Compound & Symmetry & Case & Theory & Remark & Result \\
\hline
ZrTiN$_2$ & P4/mmm & neutral Zr vacancy, supercell size: 32 atoms, reference: pure elements & GGA-PBE & - & formation energy 3.58 eV \\
CdHgSeTe & P3m1 & neutral Hg antisite on the Se site, supercell size: 36 atoms & HSE & - & cell spin magnetic moment 0.000 Bohr magnetons; highest spin magnetic moment among all atomic sites 0.000 Bohr magnetons \\
CoPAs$_2$Cl$_2$ & C2 & - & rev-vdW-DF2 & - & magnetic moment per atom 0.17 Bohr magnetons per atom \\
Hf2ZrS4Se2 & C2/m & sheet, 2 layers & r2SCAN+D3(BJ) & - & electron affinity (EA) 5.12 eV \\
Ge$_2$STe(11$\bar{2}$0) slab & R3m & film 10.0 angstroms in thickness & GGA-PBE & doubtful: it includes the strain energy of another functional's geometry & surface energy γ 0.20 J/m^2 \\
Re$_2$Al & I4/mmm & neutral Al antisite on the Re site, Al-rich limit, 27-atom supercell & SevenNet-l3i5 (machine-learned potential) & - & formation energy -0.39 eV \\
Ti$_2$Te$_2$P & R$\bar{3}$m & two-dimensional crystal, 1L nanosheet & r2SCAN+D3(BJ) & - & cleavage energy 0.44 J/m^2 \\
Pd$_4$Se$_7$S & R3 & - & PET-OMat-S (machine-learned potential) & doubtful: the cell and its end members may not have kept one structure & energy of mixing ΔE$_{mix}$ (reference states: PdSe$_2$ and PdS$_2$, both in space group Pa$\bar{3}$) 7.530 meV atom⁻¹ \\
Au$_3$Ag$_2$ & - & (001)-oriented slab, thickness ≈ 7 Å, indexed as {110} in the underlying cubic cell, Cu substituted for the outermost Ag & GGA-PBEsol & - & electron work function 4.61 eV \\
AlB2-type YB$_2$ & P6/mmm & neutral B self-interstitial, (0001) biaxial strain ε = -1%, 36-atom cell, Y-rich limit & GGA-PBE & - & formation energy 3.07 eV \\
HfZrN$_2$ & P$\bar{6}$m2 & neutral Hf vacancy, supercell size: 36 atoms, reference: pure elements & GGA-PBEsol & - & formation energy 4.39 eV \\
Ru$_5$Rh$_2$(100) slab & C2/m & film 8.8 angstroms in thickness & GGA-PBEsol & - & electron work function 4.87 eV \\